Q: What does G0W0 with the Bethe-Salpeter equation (from r2SCAN) give for rhombohedral BaSr₂P₂O₈ [R3̄m]?
A: The energy of the lowest direct exciton by G0W0 and the Bethe-Salpeter equation is 7.96 eV and the computed binding energy of the exciton that the optical gap counts is 0.81 eV.

Task: estimate the G0W0 with the Bethe-Salpeter equation (from r2SCAN) result for monoclinic TlNaS₃ [Cm].
Answer: energy of the lowest direct exciton by G0W0 and the Bethe-Salpeter equation 2.21 eV and binding energy of the lowest singlet exciton on G0W0's levels 0.327 eV

Q: What does G0W0 with the Bethe-Salpeter equation (from r2SCAN) give for monoclinic BiLi₃O₄ [P2/c]?
A: The energy of the lowest direct exciton by G0W0 and the Bethe-Salpeter equation is 3.34 eV and the binding energy of the lowest singlet exciton on G0W0's levels is 0.51 eV.

Q: What does G0W0 with the Bethe-Salpeter equation (from r2SCAN) give for monoclinic BiNa₃O₄ [P2/c]?
A: The energy of the lowest direct exciton by G0W0 and the Bethe-Salpeter equation is 2.68 eV and the binding energy of the lowest singlet exciton on G0W0's levels is 0.66 eV.

Q: What does G0W0 with the Bethe-Salpeter equation (from r2SCAN) give for Ba4Hf3O10 [I4/mmm]?
A: The energy of the lowest direct exciton by G0W0 and the Bethe-Salpeter equation is 5.44 eV and the computed binding energy of the exciton that the optical gap counts is 0.44 eV.